{"formula": "O-vacancy defect near the interface of an amorphous HfO2 film on amorphous InGaZn4O7", "case": "site in the amorphous InGaZn4O7 film, 5.1 Å off interface 2, bonds to 2 gallium and 2 zinc", "xc": "hybrid DFT (HSE06)", "remark": "one site in one model; a metastable level; the glass itself may hold the carrier; the defect moves or rebonds away from this site; this method missed its lab check; includes rebonding", "vertical charge transition level above the VBM of amorphous InGaZn4O7 (charge +1 → 0) [eV]": 2.98, "vertical charge transition level above the VBM of amorphous InGaZn4O7 (charge 0 → +1) [eV]": 0.39, "ΔQ = (Σ mi ΔR_i²)^½ between charge states +1 and 0 [amu^½ Å]": 19.2}
{"formula": "interstitial H near the a-Al2O3/a-InGaZn4O7 interface", "case": "on the a-InGaZn4O7 side, 3.9 Å from interface 2, bonds: 1 O at charge +1, 1 In and 1 Zn at charge -1", "xc": "hybrid DFT (HSE06)", "remark": "one site in one model; a metastable level; its depth differs with its charge; this method missed its lab check; includes rebonding", "vertical charge transition level above the VBM of amorphous InGaZn4O7 (charge 0 → -1) [eV]": 2.78, "Franck-Condon shift in the final state of the 0 → -1 charge transition [eV]": 1.56, "ΔQ = (Σ mi ΔR_i²)^½ between charge states 0 and -1 [amu^½ Å]": 14.7}